First-principles data

## fluorinated (0001)-oriented alpha-phase Al2O3, fluorine areal density 15.3×10¹⁴ cm⁻², reaction Al* + F* + CH3COOH(g) → Al(CH3COO)* + HF(g) at a top Al atom (originally bonded to 3 O and 3 F), 1.37 nm² cell
rev-vdW-DF2//r2SCAN+rVV10 results
remark: not checked against measurements
reaction energy of the ligand's uptake: 0.67 eV

## bare wurtzite ZnO(10-10), reaction ZnCl2* + NH3(g) → ZnCl2(NH3)* at a top Zn atom (originally bonded to 3 O), 1.34 nm² cell
RPBE//r2SCAN+rVV10 results
remark: not checked against measurements; a state may be metastable
reaction energy of the ligand's uptake: -0.97 eV